Calculated properties

- Sr2RhZrO6 (No. 225): r2SCAN mean atomic volume 13.0 A^3/atom
- Sc3Pt2Si3 (No. 63): r2SCAN E_form -1.16 eV atom⁻¹
- SrTeO4 (No. 60): GW (G₀W₀@r2SCAN) calculated energy gap 5.36 eV
- SrAg6Al4 (No. 187): r2SCAN bulk elastic modulus 80 GPa
- HfRhCuIn (No. 216): r2SCAN E_form -0.50 eV atom⁻¹
- Hf3Pd12Al (No. 123): r2SCAN Im ε_inter at ħω = 0.5 eV 21, Im ε_inter at ħω = 0.75 eV 17, Im ε_inter at ħω = 1 eV 12, Im ε_inter at ħω = 1.25 eV 13, Im ε_inter at ħω = 1.5 eV 21, Im ε_inter at ħω = 2 eV 32
- CsTmCoS3 (Cmcm): r2SCAN+rVV10 (remark: 4f levels left out; 4f moments left out) pressure derivative of the band gap -33.7 meV/GPa, calculated volume deformation potential of the band gap aV 1.16 eV, calculated hydrostatic deformation potential of the lowest direct gap (dE/d ln V) 1.16 eV, volume dependence of the magnetic moment, ∂ln m/∂ln V 0.15, bulk modulus of elasticity 34.3 GPa
- Pt8Te (No. 139): r2SCAN mean Bader charge on platinum atoms -0.11 e, mean Bader charge on tellurium atoms 0.87 e